DFT results

formula & symmetry & theory & density of states within about 0.2 eV of the Fermi level [states/eV per atom] \\
\hline
ThNiIn & P-62m & r2SCAN+rVV10 & 0.509 \\